First-principles data

Crystal	Space group	Method	Remark	Result
CdInSn2O6	R3	r²SCAN	-	atomic volume 13.2 Å³/atom
I4/mcm Pt3Ge(101) on P-31m BaSb2O6(11-20)	-	r²SCAN+rVV10	this method failed a lab check: work of separation	interfacial work of separation 1.59 J/m^2
Zr6BeGe2	P-62m	r²SCAN	-	atomic volume 19.7 Å³/atom
Ti3MnN4	Pm-3m, No. 221	r²SCAN	-	site magnetic moment (max.) 3.35 μB; saturation magnetic polarisation J_s 0.55 T; unsigned degree of spin polarisation at E_F 7 %; lowest energy among non-FM spin configurations, referenced to FM 55 meV per magnetic atom
Dy2O3 (110) with a CuCl (110) overlayer	-	r²SCAN+rVV10 with HSE06 band edges	4f levels left out	valence band discontinuity ΔE_v (positive if higher in the film) 2.66 eV; conduction band discontinuity ΔE_c (positive if higher in the film) -0.466 eV
Sc2O3 (110) with a BAs (110) overlayer	-	r²SCAN+rVV10 with HSE06 band edges	-	valence band discontinuity ΔE_v (positive if higher in the film) 4.29 eV; conduction band discontinuity ΔE_c (positive if higher in the film) 0.359 eV
TiN (100) covered by RuAl (100)	-	r²SCAN+rVV10	-	interfacial work of separation 5.40 J/m^2; minimum interfacial distance 2.05 Å; contact potential difference 1.46 eV
HfB2 (10-11) contact to GaP (110)	-	r²SCAN+rVV10 with HSE06 band edges	this method failed a lab check: a barrier's change between two metals on one substrate	electron Schottky barrier 1.05 eV; hole Schottky barrier 1.16 eV